ωB97M(2) with measured sublimation enthalpies and rev-vdW-DF2's formation energy of the solid predicts that the reaction CoCp(CO)2(g) + 16/7 Al(CH3)3(g) → CoAl(s) + 9/7 Al(CH3)2Cp(g) + 2 CO(g) + 20/7 CH4(g) (remark: the same calculation in ωB97M-V missed its lab check) has a ΔH<sub>r</sub> at 298 K of 0.46 eV.
GGA-PBEsol predicts that a Fe<sub>Zn</sub> center in ZnInGaO<sub>4</sub> (space group R3m) (ordered structure, charge state +1, 5 unpaired electrons) (remark: its small supercell probably lowers the symmetry) has a Fe self-force constant along the softest principal axis of 16.1 eV/Å², an on-site IFC of Fe (intermediate axis) of 17.2 eV/Å² and a Fe self-force constant along the stiffest principal axis of 17.2 eV/Å².
r2SCAN+SOC + Boltzmann transport with a constant mean free path predicts that rhodplumsite (Rh<sub>3</sub>Pb<sub>2</sub>S<sub>2</sub>) (relaxed using the r2SCAN functional) (remark: not checked against measurements) has a transverse orbital magnetoresistance Δρ/ρ at Bλ = 100 T nm (averaged over three axes) of 1.6 %, a transverse orbital magnetoresistance Δρ/ρ at Bλ = 1000 T nm (averaged over three axes) of 44 %, an ordinary (orbital) longitudinal magnetoresistance averaged over three axes at a field–mean-free-path product of 100 T nm of 1.0 % and an ordinary (orbital) longitudinal magnetoresistance averaged over three axes at a field–mean-free-path product of 1000 T nm of 26 %.
RPBE//r2SCAN+rVV10 predicts that amorphous HfO<sub>2</sub> with 6.7 OH/nm² after adsorption of 6.7 HCl/nm² (simulation cell with a 1.20 nm² cross-section parallel to the surface) (remark: a rebuilt layer, which a real surface needn't reach; one patch of a glass that a learned potential made) has a vacuum level offset between the modified and unmodified surfaces (modified minus unmodified), referenced to the bulk-like region of the slab of 1.56 eV.
TASK predicts that an O vacancy near the interface of Hf0.5Zr0.5O2/SiO2 on Si(001) (1.8 Å into the amorphous Hf0.5Zr0.5O2 from interface 3, the second interface of SiO2 with Hf0.5Zr0.5O2, at a site bonded to 1 Hf + 1 Si) (remark: one site in one model; one charge is only metastable; not converged with the cell's size; the same calculation in HSE06 missed its lab check) has a Fermi energy relative to the Si VBM at which charge states +1 and 0 are equally stable of -2.32 eV.
HSE predicts that a P<sub>Be</sub> center in alpha-BeO (charge state +3) (remark: from a small supercell, whose images affect the defect strongly; the force constants are rough) has a P self-force constant along the softest principal axis of 61.5 eV/Å², an on-site IFC of P (intermediate axis) of 66.4 eV/Å² and a P self-force constant along the stiffest principal axis of 66.4 eV/Å².
LDA gives t-Hf<sub>0.5</sub>Zr<sub>0.5</sub>O<sub>2</sub>:Tb (P42/nmc) with 12.5% Tb on the cation sublattice and 3.12% charge-compensating V_O on the O sublattice (fully relaxed, single Hf<sub>14</sub>Zr<sub>14</sub>Tb<sub>4</sub>O<sub>62</sub> SQS) (remark: the same calculation in r2SCAN+rVV10 missed its lab check; the tetragonal cell is distorted, and is tetragonal only on average; nearer to cubic than to tetragonal) a one third of the trace of the static dielectric tensor at fixed strain of 28.2, a lowest principal low-frequency permittivity at constant strain, electronic plus ionic of 25.4, an intermediate principal low-frequency dielectric constant at constant strain, ionic plus electronic of 28.9 and a largest principal static dielectric constant at fixed strain of 30.2.
transition-state theory on r2SCAN+rVV10 predicts that the reaction OH* + Hacac → acac* + H2O (Hacac = acetylacetone (enol)) on native cobalt oxide, modelled as wurtzite CoO(0001) with 5.7 bridging OH/nm² (10 Pa gas pressure, 1.40 nm² cell) (remark: not checked against measurements) has an Arrhenius desorption energy E<sub>des</sub> of the gaseous product, T = 250 °C of 0.85 eV, a lg(A/s⁻¹), desorption of the gaseous product, T = 250 °C of 16.1 and a log10 of the rate coefficient for desorption of the gaseous product in s⁻¹ at 250 °C of 7.8.
r2SCAN-D4//ωB97X-D3(BJ) gives the reaction HfCl<sub>3</sub>(NC<sub>4</sub>H<sub>8</sub>)(g) → HfCl<sub>3</sub>(g) + NC<sub>4</sub>H<sub>8</sub>(g) (ligand: pyrrolidino) (remark: not checked against measurements) a bond cleavage energy at 0 K of 3.98 eV.
ωB97M-V//ωB97X-D3(BJ) gives the gas-phase dissociation SeH(iPr) → Se(iPr) + H (remark: not checked against measurements) a bond cleavage energy at 0 K of 3.18 eV.
HSE gives the Si<sub>N</sub>-H<sub>i</sub> complex in beta-Si<sub>3</sub>N<sub>4</sub> (space group P6<sub>3</sub>/m) (charge +1, spin 1/2, on the N site with 3 Si at a mean 1.74 Å, about Cs symmetry, nucleus: N with 3 Si at 1.72 to 1.75 Å, 2.9 Å from the atom with the most spin, mean of 2 alike) (remark: this charge is never the stable one) a nitrogen-14 hyperfine interaction tensor eigenvalue closest to zero of 5.62 MHz, a ¹⁴N A-tensor eigenvalue of intermediate magnitude of 5.72 MHz, a ¹⁴N HFC tensor principal value of greatest magnitude of 9.71 MHz and a core-polarization contribution to the ¹⁴N isotropic hyperfine coupling constant of -1.14 MHz.
HSE06 on r2SCAN geometries gives an O atom (bonded to 3 Ga; 3.50 Å from the defect) at an O vacancy holding two H (charge 0; as two H on metals; the missing O was bonded to 4 Ga; nearest metals Ga at 1.8 Å, Ga at 2.1 Å, Ga at 2.2 Å, Ga at 2.3 Å and Ga at 3.2 Å) in amorphous Ga<sub>2</sub>O<sub>3</sub> (a-Ga<sub>2</sub>O<sub>3</sub>) (remark: such values missed their lab check; a learned potential made the glass) a C_Q(¹⁷O) of 3.80 MHz.
optB88-vdW//PBE0-D3(BJ) gives the gas-phase reaction CH3C(O)CHCO → CH3C(CH)O + CO (remark: not checked against measurements; a ground state's spin is unsure) a 298 K enthalpy of reaction of 336.8 kJ mol⁻¹.
ωB97M-V//ωB97X-D3(BJ) gives the gas-phase dissociative ionization e⁻ + Fe(iPr-amd) → Fe⁺ + iPr-amd + 2 e⁻ (iPr-amd: N,N'-diisopropylacetamidinato) (remark: not checked against measurements; a ground state's spin is unsure) a minimum energy thermochemically required for the reaction at 0 K of 10.70 eV.
scalar-relativistic ωB97M-V gives the Ag–Pt pair (neutral atoms, isolated) (lowest state found, classical two-body scattering using the repulsive portion of V(R), COM collision energy) (remark: not checked against measurements) a σ<sub>m</sub> at 100 eV of 5.44 Å², a σ<sub>m</sub> at 300 eV of 3.57 Å², a σ<sub>m</sub> at 1000 eV of 2.08 Å² and a σ<sub>m</sub> at 3000 eV of 1.18 Å².
one-shot HSE06 on r2SCAN+rVV10 orbitals and geometries predicts that a free-standing (112) film of 6 cation layers cut from anatase (I41/amd) TiO2 (at +2% biaxial strain, bare) (remark: not checked against measurements; the k-mesh can miss a band edge) has a mean ionization potential (IP) of the top and bottom surfaces of 8.84 eV.
r²SCAN gives H interstitial in amorphous In-Ga-Zn-O (In:Ga:Zn = 1:1:2) (remark: a learned potential made the glass; not checked against measurements; some of its traps are shallow in r2SCAN, and may ionise in a larger cell) a standard deviation among sites of the energy of the hydroxyl form with two neighbouring trapped electrons minus that of the hydride form in the -1 charge state of 0.32 eV.
HSE06 on r2SCAN geometries predicts that an In atom (bonded to 6 O; 3.20 Å from the defect) at interstitial H (charge +1; as a hydroxyl; nearest metals In at 2.6 Å, In at 2.6 Å, In at 2.9 Å, In at 3.0 Å and In at 3.2 Å) in amorphous In<sub>2</sub>O<sub>3</sub> (a-In<sub>2</sub>O<sub>3</sub>) (remark: such values missed their lab check, which had only other elements; a learned potential made the glass) has a ¹¹⁵In quadrupolar coupling constant C_Q of 114 MHz.
CCSD(T)//ωB97X-D3(BJ) gives gas-phase negative ion formation via e⁻ + SiFBr<sub>3</sub> → SiFBr<sub>2</sub>⁻ + Br (remark: not checked against measurements) a minimum energy thermochemically required for the reaction at 0 K of 0.95 eV.
r2SCAN+rVV10 gives the reaction Si-H* + GeH4 → Si-GeH3* + H2 on H-terminated Si(110) (one H per top-layer Si atom) (cell footprint 1.25 nm²) (remark: not checked against measurements) a reaction energy (from the separated reactants to the separated products, with the product in its lowest form found) of -0.21 eV.
r2SCAN+rVV10 gives HfCl4 adsorbed on a full inhibitor layer of (dimethylamino)trimethylsilane (bound by SiMe3(NMe2) + H* → SiC3H9* + C2H7N; 3.0 per nm²), less one molecule per cell, on hydroxylated monoclinic ZrO2(-111), with 4.5 bridging OH per nm² (1.33 nm² cell) (remark: not checked against measurements; includes a rearrangement of the surface) an adsorption energy for molecular (undissociated) adsorption, negative if favorable of -2.27 eV.
r2SCAN+rVV10 gives the etch step *IrF + *F → IrF2(g) (the Ir is an adatom, and takes F from the terrace) on Ir(111) with 3.9 F per nm² on its terrace (1.02 nm² cell) (remark: the open-shell product is less sure) a zero-point correction to the reaction energy to the separated products of -0.02 eV.
transition-state theory on r2SCAN+rVV10 gives (tert-butyl)(dimethylamino)dimethylsilane adsorbed on amorphous SiO<sub>2</sub> with 4.1 OH/nm² (cell footprint 1.45 nm²) (remark: not checked against measurements; one patch of a glass that a learned potential made; the slab has a lower form) an Arrhenius activation energy E<sub>a</sub>,des for desorption of the intact molecule, T = 250 °C of 0.97 eV, a log10 of the prefactor of molecular desorption in s⁻¹ at 250 °C of 19.4, a log10 of the rate coefficient for molecular desorption in s⁻¹ at 150 °C of 7.9, a log10 of the rate coefficient for molecular desorption in s⁻¹ at 250 °C of 10.1, a log10 of the rate coefficient for molecular desorption in s⁻¹ at 350 °C of 11.6 and a log10 of the rate coefficient for molecular desorption in s⁻¹ at 450 °C of 12.6.
transition-state theory on r2SCAN+rVV10 gives the reaction O-H* + Ru(cymene)(chd) → O-Ru(cymene)(chd·H)* (Ru(cymene)(chd) = (1,3-cyclohexadiene)(p-cymene)ruthenium) on Cu<sub>2</sub>O(100) with 5.6 bridging OH/nm² (model of native copper oxide) (10 Pa gas pressure, 1.43 nm² cell) (remark: this method missed its lab check on sticking probabilities; a lower path may exist; crowded by its periodic images) an Arrhenius parameter E<sub>a</sub> for the rate constant from the adsorbed state at 250 °C of 1.28 eV, a log10 of the pre-exponential factor for the reaction from the adsorbed state in s⁻¹ at 250 °C of 11.2, a log10 of the forward rate constant from the adsorbed state (s⁻¹) at 250 °C of -1.1 and a log10 of the one-way (forward) rate per site in s⁻¹ at 250 °C, with no reverse reaction of -3.7.
r²SCAN gives a Zn atom (bonded to 4 O; 3.42 Å from the defect) at an O vacancy (charge 0; the missing O was bonded to 2 In, 1 Ga and 1 Zn; nearest metals Ga at 1.7 Å, In at 2.1 Å, In at 2.4 Å, Zn at 2.7 Å and Zn at 2.9 Å) in amorphous In-Ga-Zn oxide (In:Ga:Zn = 2:1:3) (remark: not checked against measurements; a learned potential made the glass; it may ionize in a larger cell; with the core hole its sign may differ) an initial-state chemical shift of the Zn 1s binding energy from its mean in the defect-free film of 0.01 eV and a change in the atom's initial-state Zn 1s binding energy on introducing the defect of 0.04 eV.
r²SCAN gives an O atom (bonded to 4 In; 3.32 Å from the defect) at an O vacancy (charge +2; the missing O was bonded to 1 In and 2 Zn; nearest metals In at 2.4 Å, Zn at 2.4 Å, Zn at 2.7 Å, In at 3.6 Å and In at 3.7 Å) in amorphous InZnO_x (In/Zn = 5/1) (remark: such values missed their lab check; a learned potential made the glass; the sign means little, as η is near 1) a C_Q(¹⁷O) of 2.26 MHz and a η<sub>Q</sub> of 0.99.
CCSD(T)//ωB97X-D3(BJ) predicts that the gas-phase ion-pair formation e⁻ + Zr(NH2)2(NMe2) → Zr(NH2)2⁺ + NMe2⁻ + e⁻ (remark: not checked against measurements) has a minimum energy thermochemically required for the reaction at 0 K of 9.65 eV.
rev-vdW-DF2//r2SCAN+rVV10 predicts that the reaction OH(surface) + 1/2 F2(g) → F(surface) + 1/2 O2(g) + 1/2 H2(g) on 4H-SiC(0001) surface with one OH on every topmost Si atom, after substitution of F for 6.1 OH per nm² (simulation cell with a 0.98 nm² cross-section parallel to the surface) (remark: r2SCAN+rVV10 missed its lab check on metals; on the hexagonally stacked one of this polytype's two terraces; the starting surface has a lower form) has an average ΔE of reaction over the coverage range from zero to the present coverage of -0.49 eV.
r2SCAN+SOC predicts that CaPd2P2 (space group I4/mmm) (remark: not checked against measurements) has a ρλ along the a axis at constant λ of 16.3 ×10⁻¹⁶ Ω m², a (ρ₀λ)_c, constant mean free path of 9.68 ×10⁻¹⁶ Ω m² and an orientation-averaged ρ₀λ figure of merit in the constant-mean-free-path approximation of 13.3 ×10⁻¹⁶ Ω m².
transition-state theory on optB88-vdW//r2SCAN+rVV10 (no better than guessing on published processes) predicts that the initial uptake of tricarbonyl(1,3-cyclohexadiene)ruthenium after the inhibitor bis(dimethylamino)dimethylsilane (100 Pa; a layer with a one-molecule gap in each cell wherever it stays) on clean TiN(100) versus NH<sub>2</sub>/NH-terminated amorphous Si<sub>3</sub>N<sub>4</sub> (4.3 and 4.3 nm⁻², respectively) (precursor partial pressure 10 Pa) (remark: r2SCAN+rVV10 missed its lab check on sticking probabilities; first steps on ideal surfaces, not a film's selectivity; one patch of a glass that a learned potential made; the limits are for a further step that takes 1 s or no time; the slab has a lower form; this approach missed its lab check on selectivity; uptake on TiN(100) is rough) has a lower limit of log10 of the uptake rate on TiN(100) over that on Si<sub>3</sub>N<sub>4</sub> at 150 °C of 11.2, a lower limit of log10 of the uptake rate on TiN(100) over that on Si<sub>3</sub>N<sub>4</sub> at 350 °C of 6.6, an upper bound on log10(r_TiN(100)/r_Si<sub>3</sub>N<sub>4</sub>) at 150 °C of 12.2 and an upper bound on log10(r_TiN(100)/r_Si<sub>3</sub>N<sub>4</sub>) at 350 °C of 9.5.
rev-vdW-DF2 gives SiClF<sub>3</sub> adsorbate on IrSi(011) with Si termination, indexed with axes b < a < c (remark: this method missed its lab check) an E<sub>ads</sub> (negative if bound) of -0.31 eV and a reaction energy of formation from gaseous HF, SiH<sub>4</sub>, HCl and H<sub>2</sub> of -4.95 eV.
RPBE gives a Rh<sub>Ta</sub> center in alpha-Ta (remark: the same calculation in PBEsol missed its lab check) a V<sub>rel</sub> of -5.3 Å³, a slope of the defect formation energy versus biaxial strain in the (110) plane (tensile positive) of 61 meV/% and a dE_f/dε (uniaxial stress ∥ [100], tensile ε > 0) of 15 meV/%.